[r2SCAN+rVV10] C₁₇H₁₂ClNO (P-1): first-neighbor distance r(H–N) = 1.02 angstrom, first-neighbor distance r(C–H) = 1.08 angstrom, first-neighbor distance r(C–O) = 1.23 angstrom, NN C–C separation = 1.37 angstrom, first-neighbor distance r(C–Cl) = 1.74 angstrom
[r2SCAN+U+rVV10] sodium hexachloromolybdate(III) (P-31c): first-neighbor distance r(Mo–Cl) = 2.48 angstrom, first-neighbor distance r(Na–Cl) = 2.72 angstrom
[r2SCAN+U] PuULi₂Br₈ (P2/m): first-neighbor distance r(Li–Br) = 2.79 angstrom, first-neighbor distance r(Pu–Br) = 2.84 angstrom, first-neighbor distance r(U–Br) = 2.88 angstrom
[r2SCAN+U] rhombohedral lithium iron(III) phosphate: first-neighbor distance r(P–O) = 1.50 angstrom, first-neighbor distance r(Li–O) = 1.92 angstrom, first-neighbor distance r(Fe–O) = 1.95 angstrom